An N atom (bonded to 2 C and Ti) of intact adsorbed Ti(NMe2)4 on (111)-oriented CoSi$_2$ with a bare surface ending in the atomic planes Si, Co, Si (adsorbate coverage of 0.91 per nm²) was studied in RPBE ΔSCF on r2SCAN+rVV10 geometries (remark: its lab check passed, but had no case like this; the hole is probably overscreened in this small cell), where its N 1s core-level binding energy relative to E$_F$ (calibrated against one experimental peak) equals 398.02 eV.